Calculated properties

[HSE06+D3] hafnium zirconium tin selenide (HfZrSnSe6) (space group R3, #146), atomically thin sheet, 1-layer slab: electron affinity = 5.56 eV
[HSE12+SOC] BiSO3F(010) surface (space group P2_1/m, #11), thickness t = 3.5 Å: electron affinity = 4.15 eV
[rVV10] CdClI (space group P2_1/m, #11), atomically thin sheet, number of layers: 2: electron affinity = 4.20 eV
[DFT-r2SCAN] In3Ga3STe5, neutral Ga-site vacancy (next to 1 In and 3 Te) in a sheet, simulation box of 60 atoms (remark: doubtful): electron affinity = 5.15 eV
[DFT-HSE06] ordered InP0.8Sb0.2(100) surface (space group Imm2, #44), thickness t = 8.5 Å: electron affinity = 3.66 eV
[r2SCAN+D3(BJ)] ordered Cd0.6Hg0.4S0.4Te0.6(11-20) surface (space group R3m, #160), thickness t = 8.8 Å: electron affinity = 4.13 eV
[DFT-r2SCAN] barium indium telluride (BaIn2Te4) (space group I422, #97), (100) surface, thickness t = 8.5 Å: electron affinity = 3.94 eV
[MVS] LiSrBi (space group Pnma), (100) surface, 16.2 Å film: electron affinity = 2.61 eV
[r2SCAN+D4] Sr2ZnO2I2, sheet: electron affinity = 3.27 eV
[HISS] Sr2MnO3Cl(100) surface (space group P4/nmm, #129), thickness t = 5.8 Å (remark: doubtful: this k-mesh is coarse for a metal): electron affinity = 2.72 eV
[DFT-PBEsol] BaGaSbF(100) surface (space group P4/nmm, #129), thickness t = 9.6 Å: electron affinity = 3.21 eV
[DFT-r2SCAN] Ga6PAs5(100) surface (space group C2, #5), thickness t = 11.9 Å: electron affinity = 3.99 eV
[DFT (LDA)] InAl4P2As3 (space group Cm), (010) surface, 8.0 Å film: electron affinity = 4.28 eV
[r2SCAN+rVV10] zirconium tin sulfide (ZrSnS4) (space group P2_1/m, #11), atomically thin sheet, number of layers: 2: electron affinity = 5.36 eV
[DFT-HSE06] ordered Si1.5Ge0.5C(100) surface (space group Pmn2_1, #31), thickness t = 6.2 Å (remark: doubtful: this k-mesh is coarse for a metal): electron affinity = 4.44 eV
[DFT-HSE06] EuTiO3Cl(110) surface (space group C2/m, #12), thickness t = 10.7 Å (remark: doubtful): electron affinity = 4.93 eV
[rSCAN] AlP (space group P42/mnm), (001) surface, 11.7 Å film: electron affinity = 3.74 eV
[DFT-r2SCAN] PbGe2Br6 (space group C2/m, #12), atomically thin sheet, 1-layer slab: electron affinity = 4.09 eV
[r2SCAN+D3(BJ)] ordered In0.2Ga0.6Al0.2Sb(010) surface (space group Cm, #8), thickness t = 8.8 Å: electron affinity = 3.91 eV
[DFT (LDA)] lithium aluminum telluride (LiAlTe2) (space group I-42d, #122), (110) surface, thickness t = 15.7 Å: electron affinity = 3.78 eV
[BEEF-vdW] mercuric fluoride (HgF2) (space group Fm-3m, #225), (110) surface, thickness t = 21.5 Å: electron affinity = 6.45 eV
[DFT-PBEsol] AcHO2 (space group P21/m), (100) surface, 8.7 Å film: electron affinity = 1.54 eV
[DFT-r2SCAN] NiWO4 (space group P2/c), (010) surface, 5.6 Å film (remark: not the ground state): electron affinity = 5.82 eV
[DFT-r2SCAN] Ba2GeO2S2(010) surface (space group P2_1/m, #11), thickness t = 12.2 Å: electron affinity = 2.30 eV
[HISS] potassium tetraiodoaurate (KAuI4) (space group P2_1/c, #14), (001) surface, thickness t = 13.5 Å: electron affinity = 4.87 eV
[DFT-r2SCAN] cesium rubidium magnesium bromide (CsRb2MgBr5) (space group Immm, #71), (100) surface, thickness t = 7.9 Å: electron affinity = 1.66 eV
[DFT (LDA)] beryllium silver iodide (BeAg2I4) (space group I-42m, #121), (101) surface, thickness t = 11.2 Å: electron affinity = 3.63 eV
[DFT-r2SCAN] sodium lithium lead antimonide (Na2Li2PbSb2), slab cut parallel to the (10-11) plane, ca. 8 Å thick, in the ordered crystal's own setting, outermost Li sites occupied by Ag: electron affinity = 3.45 eV
[DFT-HSE06] monoclinic sodium antimony disulfide(001) surface (space group C2/c, #15), thickness t = 14.2 Å: electron affinity = 3.67 eV
[r2SCAN+rVV10] nickel metavanadate (NiV2O6) (space group C2/c, #15), (001) surface, thickness t = 10.6 Å: electron affinity = 6.17 eV
[DFT-HSE06] BeZn2Se2Te (space group P3m1), (11-20) surface, 9.9 Å film: electron affinity = 3.25 eV
[DFT-r2SCAN] HgGa4Sb4Te (space group R3m), (11-20) surface, 8.7 Å film: electron affinity = 4.04 eV